First-principles data

HSE06 ΔSCF on r2SCAN+rVV10 geometries gives a C atom (in C2H4O; bonded to 3 H and C) of reacted MeCHO (inserted into a surface Si-O bond) on a-SiO2 functionalized with OH at 4.1 groups/nm² (surface coverage 0.69 nm⁻²) (remark: its lab check passed, but had no case like this; one small patch, and a learned potential made the glass; the surface is metastable, as it has a lower form; other products may be lower) a binding energy Eb of the carbon 1s level with respect to the vacuum level of the surface without adsorbates (calibrated to one measured line) of 290.49 eV. r2SCAN ΔSCF on r2SCAN+rVV10 geometries gives a C atom (in CH3N; bonded to 3 H and N) of the adsorbed product of the step NMe2* → NMe* + CH3* (earlier: NMe2 is adsorbed alone) on clean Mo(110) (surface coverage 0.89 nm⁻²) (remark: its lab check passed, but had no case like this; the product may have lower forms) a C 1s core-level binding energy relative to EF (calibrated against one experimental peak) of 285.27 eV. r2SCAN ΔSCF on r2SCAN+rVV10 geometries gives a C atom (in C8H20N2Si; bonded to N and 3 C; C-N 1.48 Å, C-C 1.53 Å) of reacted SiH2(NHtBu)2 (split into C8H21N2Si (on Ru) and H (on Ru)) on clean Ru(0001) (surface coverage 0.63 nm⁻²) (remark: its lab check passed, but had no case like this; other products may be lower; a charge-transfer final state, so the main line may lie higher) a C 1s core-level binding energy relative to EF (calibrated against one experimental peak) of 286.01 eV. HSE06 ΔSCF on r2SCAN+rVV10 geometries gives a C atom (in C3H7Cl2Si; bonded to 2 H and 2 C) of the adsorbed product of the step O-H* + Si(nPr)Cl3 → O-Si(nPr)Cl2* + HCl on OH-terminated m-HfO2(-111) (terminal OH: 2.3 nm⁻², bridging OH: 2.3 nm⁻²) (surface coverage 0.76 nm⁻²) (remark: its lab check passed, but had no case like this; the product may have lower forms) a binding energy Eb of the carbon 1s level with respect to the vacuum level of the surface without adsorbates (calibrated to one measured line) of 289.34 eV.